Calculated properties

[r2SCAN] CaMg11Al in C2/m: Al quadrupolar coupling magnitude = 3.09 MHz, highest Al NQR frequency = 0.917 MHz